Within WC, a (001) film of Ba4PbAt4 (about 11 Å thick (on the ordered crystal's own axes), with Cl for the outermost At) is found to have an ionization energy of 2.73 eV.
The (010) surface of UReB4 [Cmmm] (13.9 Å film) was studied in GGA-PBEsol, where its surface energy equals 3.04 J/m².
monoclinic Au5Zn2 [C2/c, No. 15] was studied in r²SCAN, where its lattice constant a equals 12.87 Å, its lattice constant b equals 4.910 Å, its lattice constant c equals 7.371 Å, its density equals 15.95 g/cm³, its mean distance to the nearest neighbour equals 2.709 Å and its β of the conventional cell equals 94.18 °.
The (111) surface of TiRh3 [Pm-3m] (8.8 Å film) was studied in r²SCAN, where its density of states within about 0.2 eV of the Fermi level equals 0.939 states/eV per atom.
Within r²SCAN, a Si_Al center in rhombohedral In2CrAlO6 [R3, No. 146] (1 in 4) (remark: doubtful: the moment doesn't fit the electron count, so bands are partly filled on this k-mesh) is found to have a net spin moment of the cell of 12.48 μB and a largest spin moment on one atom of 2.689 μB.
A Cd_Sb center (site 1 of 2) in rhombohedral GeSb2Te4 [R3m, No. 160] (1 in 8) was studied in SOGGA11 (remark: doubtful: it includes the strain energy of another functional's geometry), where its substitution energy equals -0.67 eV.
Within GGA-PBEsol, cubic MgHfFe4 [F-43m, No. 216] is found to have a density of states within about 0.4 eV of the Fermi level of 0.850 states/eV per atom, a spin polarisation near the Fermi level of 2.88 % and a largest spin moment on one atom of 1.587 μB.
Within CAM-B3LYP, trigonal ordered W0.5Mo0.5SSe0.5Te0.5 [P3m1, No. 156] (remark: doubtful) is found to have a theoretical widest gap near the Fermi level of 2.208 eV and a theoretical gap between filled and empty levels of 2.208 eV.
Within r²SCAN+rVV10, a Pb_Tl center in cubic PdAgTl2Cl6 [Fm-3m, No. 225] (1 in 8) (remark: doubtful) is found to have a substitution energy of 0.00 eV.
An Ag_Na^0 center (site 2 of 2) in rhombohedral Na2AgPbCl6 [R3, No. 146] (30-atom cell, from the pure elements) was studied in GGA-PBEsol, where its formation energy equals 2.89 eV.
Within LDA, tetragonal YCuBC [P4/nmm, No. 129] is found to have a lowest optical phonon at the zone centre (negative if imaginary) of 125.5 cm⁻¹.
Ru substituting for Nb in Nb4O5 [P42/nmc] (1 in 16) was studied in HSE (remark: doubtful: it includes the strain energy of another functional's geometry), where its substitution energy equals 3.27 eV.
Within WC, an Ag_Ga center in tetragonal ZnGa2O4 [I41/amd, No. 141] (1 in 8) (remark: doubtful: the moment doesn't fit the electron count, so bands are partly filled on this k-mesh) is found to have a net spin moment of the cell of 1.875 μB and a largest spin moment on one atom of 0.660 μB.
Within N12, triclinic Hf4Zr2S3 [P-1, No. 2] is found to have a formation energy of -1.03 eV per atom.
cubic MnCu2Ga [Fm-3m, No. 225] was studied in GGA-PBEsol, where its density of states within about 0.4 eV of the Fermi level equals 0.364 states/eV per atom, its spin polarisation near the Fermi level equals -8.43 % and its largest spin moment on one atom equals 3.413 μB.
A film, in (010) orientation, of CaZr5N6 (about 15 Å thick ({110} on the underlying cubic axes), with O for the outermost N) was studied in GGA-PBEsol, where its work function equals 3.05 eV.